crystal  symmetry  system  functional  remark  result
CuSnSeS2  No. 12  lattice parameters set to PdSnSeS2 values  rVV10  -  density of states within about 0.2 eV of the Fermi level 0.462 states/eV per atom
MnFe3  No. 221  -  LDA  -  density of states within about 0.2 eV of the Fermi level 2.466 states/eV per atom; mean Fermi velocity 1.843 10⁵ m/s; spin polarisation near the Fermi level 3.24 %; largest spin moment on one atom 2.113 μB
TiTaMo2Ge2  No. 99  -  LDA  -  density of states within about 0.2 eV of the Fermi level 0.708 states/eV per atom
SnMoS3Te  No. 156  -  BEEF-vdW  doubtful  density of states within about 0.2 eV of the Fermi level 0.343 states/eV per atom